Computed values

* amorphous indium-gallium oxide (1:2 In:Ga), O atom (neighbours Ga at 1.86 Å (which has 4 O), Ga at 1.86 Å (4 O), In at 2.19 Å (5 O); 3.72 Å from the defect) at an O vacancy (charge 0; the missing O was bonded to 1 In and 2 Ga; nearest metals Ga at 1.6 Å, In at 1.7 Å, Ga at 1.9 Å, Ga at 3.0 Å and Ga at 3.4 Å): r2SCAN (remark: such values missed their lab check; a learned potential made the glass) quadrupole coupling C_Q of ¹⁷O 4.95 MHz, field-gradient asymmetry η 0.58
* amorphous indium-gallium oxide (1:5 In:Ga), O atom (bonded to 3 Ga; 3.96 Å from the defect) at interstitial H (charge -1; as a hydroxyl; nearest metals Ga at 2.3 Å, Ga at 2.5 Å, Ga at 2.6 Å, Ga at 2.7 Å and Ga at 2.7 Å): HSE06 on r2SCAN geometries (remark: such values missed their lab check; a learned potential made the glass; metals trap two of the electrons, and in HSE06 such forms are almost never as stable as charge +1; includes a lasting rearrangement of the glass) quadrupole coupling C_Q of ¹⁷O 2.92 MHz
* amorphous indium-zinc oxide (1:3 In:Zn), O atom (bonded to 1 In and 3 Zn at 1.95 to 2.08 Å) (the higher in coupling of 2 such), pristine structure from quench run 5: r2SCAN (remark: such values missed their lab check; a learned potential made the glass) quadrupole coupling C_Q of ¹⁷O 2.13 MHz, field-gradient asymmetry η 0.60
* a-In–Ga–Zn–O with cation ratio In:Ga:Zn = 1:2:1, O atom (bonded to 2 Ga and 1 Zn; 3.76 Å from the defect) at an O vacancy with one H 3.9 Å away (charge -1; as H on metal; the missing O was bonded to 2 Ga and 1 Zn; the metals nearest to the vacant site are Ga at 1.3 Å, Ga at 2.1 Å, In at 2.1 Å, Ga at 3.3 Å and Ga at 3.4 Å): LAK on r2SCAN geometries (remark: such values missed their lab check; a learned potential made the glass; metals trap two of the electrons, and in HSE06 such forms are almost never as stable as charge +1) quadrupole coupling C_Q of ¹⁷O 4.63 MHz
* amorphous gallium-zinc oxide (1:1 Ga:Zn), O atom (bonded to 1 Ga and 2 Zn; 3.81 Å from the defect) at interstitial H (charge +1; as a hydroxyl; nearest metals Ga at 2.4 Å, Zn at 2.6 Å, Ga at 3.2 Å, Zn at 3.4 Å and Zn at 3.6 Å): HSE06 on r2SCAN geometries (remark: such values missed their lab check; a learned potential made the glass; includes a lasting rearrangement of the glass) quadrupole coupling C_Q of ¹⁷O 5.28 MHz
* amorphous indium-gallium oxide (1:1 In:Ga), O atom (bonded to 1 In and 2 Ga at 1.87 to 2.06 Å), pristine structure from quench run 6: r2SCAN (remark: such values missed their lab check; a learned potential made the glass) quadrupole coupling C_Q of ¹⁷O 3.83 MHz, field-gradient asymmetry η 0.39
* amorphous In-Zn oxide (In:Zn = 1:5), O atom (bonded to 1 In and 3 Zn; 3.64 Å from the defect) at an O vacancy (charge 0; the missing O was bonded to 1 In and 3 Zn; nearest metals Zn at 1.5 Å, Zn at 2.0 Å, Zn at 2.4 Å, In at 2.5 Å and Zn at 3.1 Å): LAK on r2SCAN geometries (remark: such values missed their lab check; a learned potential made the glass) quadrupole coupling C_Q of ¹⁷O -2.61 MHz
* amorphous indium-gallium oxide (2:1 In:Ga), O atom (bonded to 4 In; to 3 In without the defect; 3.45 Å from the defect) at interstitial H (charge -1; as a hydroxyl; nearest metals Ga at 2.4 Å, In at 2.6 Å, Ga at 2.8 Å, In at 3.0 Å and In at 3.1 Å): LAK on r2SCAN geometries (remark: such values missed their lab check; a learned potential made the glass; metals trap two of the electrons, and in HSE06 such forms are almost never as stable as charge +1) quadrupole coupling C_Q of ¹⁷O 2.42 MHz
* glassy In$_{2}$O$_{3}$, O atom (bonded to 4 In; 3.18 Å from the defect) at interstitial H (charge +1; as a hydroxyl; nearest metals In at 2.6 Å, In at 2.7 Å, In at 2.7 Å, In at 2.9 Å and In at 2.9 Å): HSE06 on r2SCAN geometries (remark: such values missed their lab check; a learned potential made the glass) quadrupole coupling C_Q of ¹⁷O 1.74 MHz
* amorphous Ga-Zn oxide (Ga:Zn = 2:1), O atom (bonded to 3 Ga at 1.88 to 1.99 Å), defect-free, quenched sample 6: HSE06 on r2SCAN geometries (remark: such values missed their lab check; a learned potential made the glass) quadrupole coupling C_Q of ¹⁷O 5.00 MHz
* a-In–Ga–Zn–O with cation ratio In:Ga:Zn = 1:4:1, O atom (bonded to 1 In and 2 Ga; 2.81 Å from the defect) at an O vacancy (charge 0; the missing O was bonded to 3 Ga; nearest metals Ga at 1.5 Å, Ga at 1.6 Å, Ga at 2.6 Å, Ga at 3.5 Å and Zn at 3.5 Å): r2SCAN (remark: such values missed their lab check; a learned potential made the glass) quadrupole coupling C_Q of ¹⁷O 5.23 MHz, field-gradient asymmetry η 0.78
* amorphous Ga2O3, O atom (bonded to 3 Ga; 3.61 Å from the defect) (the lower in coupling of 2 such) at interstitial H (charge -1; as a hydroxyl; nearest metals Ga at 2.4 Å, Ga at 2.6 Å, Ga at 3.0 Å, Ga at 3.4 Å and Ga at 3.4 Å): LAK on r2SCAN geometries (remark: such values missed their lab check; a learned potential made the glass; metals trap two of the electrons; includes a lasting rearrangement of the glass) quadrupole coupling C_Q of ¹⁷O 5.16 MHz
* amorphous In-Ga-Zn oxide (In:Ga:Zn = 3:2:1), O atom (bonded to 2 Ga and 1 Zn; to 1 In, 2 Ga and 1 Zn without the defect; 2.62 Å from the defect) at an O vacancy holding two H (charge 0; as two H on metals; the missing O was bonded to 2 In, 1 Ga and 1 Zn; nearest metals Zn at 1.7 Å, Ga at 2.0 Å, In at 2.8 Å, In at 2.8 Å and In at 3.2 Å): HSE06 on r2SCAN geometries (remark: such values missed their lab check; a learned potential made the glass; includes a lasting rearrangement of the glass) quadrupole coupling C_Q of ¹⁷O 5.05 MHz
* amorphous gallium-zinc oxide (5:1 Ga:Zn), O atom (bonded to 2 Ga and 1 Zn; to 3 Ga without the defect; 3.49 Å from the defect) at interstitial H (charge +1; as a hydroxyl; nearest metals Ga at 2.4 Å, Zn at 2.5 Å, Zn at 2.5 Å, Ga at 2.6 Å and Ga at 2.8 Å): r2SCAN (remark: such values missed their lab check; a learned potential made the glass) quadrupole coupling C_Q of ¹⁷O 3.23 MHz, field-gradient asymmetry η 0.47
* amorphous indium-gallium oxide (3:1 In:Ga), O atom (bonded to 2 In and 1 Ga; 2.41 Å from the defect) at an O vacancy (charge +2; the missing O was bonded to 3 In; nearest metals In at 2.5 Å, In at 2.6 Å, In at 2.9 Å, Ga at 3.1 Å and In at 3.2 Å): LAK on r2SCAN geometries (remark: such values missed their lab check; a learned potential made the glass; includes a lasting rearrangement of the glass) quadrupole coupling C_Q of ¹⁷O 4.54 MHz
* a-In–Ga–Zn–O with cation ratio In:Ga:Zn = 1:1:4, O atom (bonded to 1 In, 1 Ga and 2 Zn at 1.86 to 2.40 Å), pristine structure from quench run 6: r2SCAN (remark: such values missed their lab check; a learned potential made the glass) quadrupole coupling C_Q of ¹⁷O -3.30 MHz, field-gradient asymmetry η 0.57
* amorphous Ga-Zn oxide (Ga:Zn = 1:5), O atom (neighbours Ga at 1.89 Å (which has 4 O), Zn at 1.94 Å (4 O), Zn at 2.05 Å (4 O), Zn at 2.16 Å (4 O); 2.61 Å from the defect) at interstitial H (charge -1; as H on metal; nearest metals Zn at 1.7 Å, Zn at 2.0 Å, Zn at 2.4 Å, Zn at 2.5 Å and Zn at 2.9 Å): r2SCAN (remark: such values missed their lab check; a learned potential made the glass; usually not the lowest form at this charge) quadrupole coupling C_Q of ¹⁷O -3.79 MHz, field-gradient asymmetry η 0.80
* amorphous indium-zinc oxide (2:1 In:Zn), O atom (bonded to 3 In; 3.86 Å from the defect) at an O vacancy holding two H (charge +2; as one H on metal and a hydroxyl; the missing O was bonded to 2 In and 2 Zn; nearest metals Zn at 2.2 Å, In at 2.2 Å, Zn at 2.3 Å, In at 2.6 Å and In at 2.9 Å): r2SCAN (remark: such values missed their lab check; a learned potential made the glass; includes a lasting rearrangement of the glass) quadrupole coupling C_Q of ¹⁷O 4.74 MHz, field-gradient asymmetry η 0.24
* a-In–Ga–Zn–O with cation ratio In:Ga:Zn = 2:1:3, O atom (bonded to 4 In at 2.14 to 2.48 Å), pristine structure from quench run 5: HSE06 on r2SCAN geometries (remark: such values missed their lab check; a learned potential made the glass) quadrupole coupling C_Q of ¹⁷O -3.66 MHz
* a-In–Ga–Zn–O with cation ratio In:Ga:Zn = 10:1:1, O atom (bonded to 3 In; 3.89 Å from the defect) at interstitial H (charge -1; as a hydroxyl; nearest metals In at 2.5 Å, In at 2.7 Å, In at 2.8 Å, Ga at 2.8 Å and Ga at 2.9 Å): LAK on r2SCAN geometries (remark: such values missed their lab check; a learned potential made the glass; it may ionize in a larger cell; metals trap two of the electrons, and in HSE06 such forms are almost never as stable as charge +1) quadrupole coupling C_Q of ¹⁷O 3.64 MHz
* amorphous In-Zn oxide (In:Zn = 1:2), O atom (bonded to 4 Zn; 2.78 Å from the defect) at interstitial H (charge +1; as a hydroxyl; nearest metals Zn at 2.4 Å, Zn at 2.5 Å, Zn at 2.6 Å, Zn at 2.7 Å and In at 2.7 Å): r2SCAN (remark: such values missed their lab check; a learned potential made the glass) quadrupole coupling C_Q of ¹⁷O 4.49 MHz, field-gradient asymmetry η 0.06
* amorphous indium-zinc oxide (5:1 In:Zn), O atom (bonded to 3 In; 3.18 Å from the defect) at interstitial H (charge +1; as a hydroxyl; nearest metals In at 2.6 Å, In at 2.8 Å, In at 2.9 Å, In at 2.9 Å and In at 3.1 Å): HSE06 on r2SCAN geometries (remark: such values missed their lab check; a learned potential made the glass) quadrupole coupling C_Q of ¹⁷O 5.31 MHz
* a-In–Ga–Zn–O with cation ratio In:Ga:Zn = 1:3:2, O atom (of a hydroxyl; neighbours Ga at 2.00 Å (which has 5 O), In at 2.38 Å (6 O); H at 0.966 Å; 0.97 Å from the defect) at interstitial H (charge -1; as a hydroxyl; nearest metals Ga at 2.4 Å, Ga at 2.7 Å, Ga at 2.7 Å, In at 2.7 Å and In at 2.8 Å): LAK on r2SCAN geometries (remark: such values missed their lab check; a learned potential made the glass; metals trap two of the electrons, and in HSE06 such forms are almost never as stable as charge +1) quadrupole coupling C_Q of ¹⁷O -7.25 MHz, field-gradient asymmetry η 0.25
* amorphous In-Ga-Zn oxide (In:Ga:Zn = 2:1:2), O atom (bonded to 2 In and 1 Ga; 3.70 Å from the defect) at an O vacancy holding one H (charge +1; as H on metal; the missing O was bonded to 1 In, 1 Ga and 1 Zn; nearest metals Ga at 1.7 Å, In at 2.3 Å, Zn at 2.4 Å, In at 3.3 Å and Zn at 3.3 Å): r2SCAN (remark: such values missed their lab check; a learned potential made the glass) quadrupole coupling C_Q of ¹⁷O 5.10 MHz, field-gradient asymmetry η 0.23